[ωB97M-V/SMD//B3LYP-D4] the first transition state in the aqueous cleavage of the Si-N bond of Si(OSiH3)2(OH)-NHSiH3 (a cluster model of silicon oxynitride) by F⁻, 3 further explicit waters, etchant at 1 mol/L, associative path; at this point: Si-F forms: Wiberg index of the scissile Si–N bond to the leaving group = 0.78, IAO net charge q(Si) of the central atom = 1.85 e, q_IAO(leaving N) = -1.18 e, forming-bond Si–F Wiberg index = 0.19